Formula & Case & Method & Remark & Adsorption energy (negative if bound) [eV] & Change in adsorption energy from the clean surface (positive if weaker) [eV] \\
\hline
H$_2$ adsorbate on RhSi(011) in the MnP structure type (axis setting b < a < c), Si-terminated and precovered with 15.2 H atoms per nm² & 1.58 nm² surface supercell & r²SCAN+rVV10//rev-vdW-DF2 & the same calculation in rev-vdW-DF2 missed its lab check on clean surfaces & -0.05 & 0.00 \\